First-principles data

formula  space group  theory  refractive index at long wavelengths  electronic permittivity  refractive index at 589 nm  birefringence at long wavelengths  birefringence at 589 nm  Abbe number
Rb2K3PuO6  C2/m  r²SCAN shifted to the HSE06 gap  1.85  3.43  1.92  0.018  0.025  14